Compound; Symmetry; Method; Formation energy [eV/atom]
alumohydrocalcite (CaAl2(CO3)2(OH)4·4H2O); -; r2SCAN+rVV10; -1.73
VAg2SrS4; I222, No. 23; DFT-r2SCAN; -1.02